Computed values

DFT (PBE) predicts that the (110) face of thortveitite-type YDS (5.4 Å thick film) has a theoretical smallest direct gap of 3.700 eV.
revTPSS gives a 2D form of Bi2S3Sb2Te3 [C2/m, #12] (thickness of 2 layers) a theoretical smallest direct gap of 0.558 eV.